When TiWAgCu2 (#107) is calculated with PBEsol, the V/N is 14.2 Å3/atom.

When orthorhombic ZrHf<sub>3</sub>O<sub>8</sub> (Amm2) is calculated with MACE-MPA-0 (machine-learned potential), the ΔE<sub>f</sub> is -3.64 eV per atom.

We ran revTPSS on trigonal CdY<sub>2</sub>Se<sub>4</sub> (P3m1) (at p = 1 GPa) and found that its harmonic mean of the directional hole effective masses is 1.760 m₀.

When monoclinic Sn<sub>2</sub>Ge<sub>2</sub>C (Cm) is calculated with r²SCAN, the V/N is 21.9 Å3/atom.

When trigonal MgSiNSb (P3m1) is calculated with PBEsol (remark: without LO-TO splitting), the top zone-centre optical mode is 861 cm-1.

We ran AM05 on Cu3ZnSSe3 (Pm) (remark: doubtful: it includes the strain energy of another functional's geometry) and found that its ΔE<sub>f</sub> is -0.20 eV per atom.

When hexagonal Nb<sub>2</sub>VCN<sub>2</sub> (P-6m2) (same cell size and shape as TaNb<sub>2</sub>CN<sub>2</sub>) is calculated with PBEsol, the density of states N(E) averaged over approximately E<sub>F</sub> ± 0.2 eV is 0.469 states/eV per atom.

When ZnCdTe2 (P3m1) (-2.25% uniaxial strain along [11-20]) is calculated with PBE, the average strain perpendicular to the loading direction is 0.648 %.

When diamond-cubic Ge (Fd-3m) is calculated with RPBE (remark: without LO-TO splitting), the top zone-centre optical mode is 271 cm-1. Experiment gives Ge (Fd-3m) a highest zone-centre phonon of 300.6 cm⁻¹ (diamond, Raman).

When monoclinic SnZr<sub>2</sub>HfTe<sub>8</sub> (Cm) is calculated with rev-vdW-DF2, the density of states N(E) averaged over approximately E<sub>F</sub> ± 0.4 eV is 0.373 states/eV per atom.

When IrPtGeSi (Pm) (-3% biaxial strain in the (001) plane) is calculated with PET-OMAD-S (machine-learned potential), the strain-induced change in total energy is 27.42 meV per atom and the direction-averaged in-plane stress σ<sub>ip</sub> (positive for tension) is -10.04 GPa.

When trigonal ZnMgO<sub>2</sub> (P3m1) (P3m1-ordered, unlike-pair fraction 17%) is calculated with WC (remark: doubtful: it includes the strain energy of another functional's geometry), the total energy with respect to the P3m1 configuration with 33% unlike-atom pairs is 2.352 meV per atom.

When tetragonal TiZrBa<sub>2</sub>O<sub>6</sub> (P4/mmm) (at p = 8 GPa) is calculated with PET-OMat-S+D3(BJ) (machine-learned potential), the V/N is 13.3 Å3/atom.

When vacancy-ordered double perovskite Cs2SnCl6 (Fm-3m) (+1.2% biaxial strain in the (001) plane) is calculated with PBEsol, the conduction-band effective mass is 0.57 m₀.

We ran PBE on cubic Na<sub>3</sub>SbS<sub>4</sub> (I-43m) (at p = 2 GPa) and found that its harmonic mean of the directional hole effective masses is 0.908 m₀.

When cubic SnIr<sub>2</sub>Li (Fm-3m) is calculated with r2SCAN+rVV10, the ΔE<sub>f</sub> is -0.34 eV per atom.

We ran HSE06 on a sheet of GeSb2S4 (remark: doubtful: the step to a band edge, which was taken from another method's bands, may not hold here) and found that its ionization potential (IP) is 5.34 eV.

We ran revPBE on orthorhombic Sn<sub>2</sub>SSe (Pmm2) and found that its V/N is 27.7 Å3/atom.

When rock-salt BaTe (Fm-3m) (-4.5% uniaxial strain along [111], other dimensions held) is calculated with B3PW91, the calculated E<sub>g</sub> is 2.18 eV.

When tetragonal AgI (P4/nmm) (+3% (001) biaxial strain, out-of-plane dimension fixed) is calculated with PBE+D3(BJ), the average nearest-neighbor distance is 2.906 Å, the minimum first-shell distance around I is 2.906 Å and the maximum first-shell bond length around iodine is 2.906 Å.

We ran RPBE on CsRbSnBrI5 (Imm2) (remark: doubtful: it includes the strain energy of another functional's geometry) and found that its ΔE<sub>f</sub> is -0.96 eV per atom.

When eta-Ru<sub>2</sub>Zr<sub>4</sub>N is calculated with PET-OMat-S+D3(BJ) (machine-learned potential), the V/N is 16.5 Å3/atom.

We ran PBEsol on C54 TiSi2 (Fddd) and found that its density of states N(E) averaged over approximately E<sub>F</sub> ± 0.2 eV is 0.373 states/eV per atom.

We ran MACE-MPA-0 (machine-learned potential) on tetragonal CoPt<sub>2</sub>Ni<sub>9</sub> (P4/mmm) and found that its V/N is 11.8 Å3/atom.

When orthorhombic Ni<sub>5</sub>Pt<sub>3</sub>CoFe<sub>3</sub> (Pmm2) is calculated with r²SCAN, the V/N is 12.3 Å3/atom.

We ran PBEsol on orthorhombic AlSc<sub>3</sub>N<sub>4</sub> (Cmmm) and found that its V/N is 10.5 Å3/atom.

We ran SevenNet-0 (machine-learned potential) on monoclinic SnCd<sub>3</sub>Ga<sub>2</sub>O<sub>8</sub> (Cm) (remark: without LO-TO splitting) and found that its top zone-centre optical mode is 716 cm-1.

When a sheet of As2Te3 (+0.8% biaxial strain in its plane) is calculated with LDA+SOC, the electron affinity (EA) is 4.54 eV.

When orthorhombic ZnCd<sub>2</sub>Te<sub>3</sub> (Cmc2<sub>1</sub>) ((010) biaxial strain, ε = +1%) is calculated with SevenNet-0 (machine-learned potential), the strain-induced change in total energy is 1.081 meV per atom and the direction-averaged in-plane stress σ<sub>ip</sub> (positive for tension) is 0.513 GPa.

When trigonal Ti<sub>2</sub>ZrN<sub>3</sub> (P-3m1) (+1.5% strain applied along the [0001] axis) is calculated with PET-OMAD-S (machine-learned potential), the strain-induced change in total energy is 1.897 meV per atom and the uniaxial stress (+ tensile, − compressive) is 4.115 GPa.

When cubic AlMn<sub>2</sub>Nb (Fm-3m) ((001) biaxial strain, ε = +1%) is calculated with SevenNet-0 (machine-learned potential), the V/N is 13.7 Å3/atom.

When orthorhombic WVZr (Imma) ((010) biaxial strain, ε = -1.2%) is calculated with PBEsol, the density of states N(E) averaged over approximately E<sub>F</sub> ± 0.2 eV is 1.147 states/eV per atom.